Computed values

We ran DFT (LDA) on the I_S defect (site 3 of 8) in ZrSnS₄ (P3m1) (1 in 24) (remark: doubtful: it includes the strain energy of another functional's geometry) and found that its energy of substitution is 0.36 eV.
We ran PBE+D3(BJ) on the Sb_W defect (next to 3 S and 3 Se) in W₂SSe₃ (P3m1) (1 in 8) and found that its energy of substitution is 4.53 eV.
We ran PET-MAD-S 1.6 (machine-learned potential) on the In_Si defect in Ge₅Si (Cm) (under +1.5% of biaxial strain in the (11-20) plane ({110} on the underlying cubic axes), 1 in 4) and found that its energy of substitution is 0.18 eV.
We ran SevenNet-l3i5 (machine-learned potential) on the N_O defect (5-fold site) in post-perovskite calcium iridate (1 in 18) and found that its energy of substitution is 2.95 eV.